Calculated properties

orthorhombic Ti2VW3N6 (space group Imm2, #44)
functional: PBE
energy of mixing from VWN2 and TiWN2 in the Imm2 structure: -5.138 meV/atom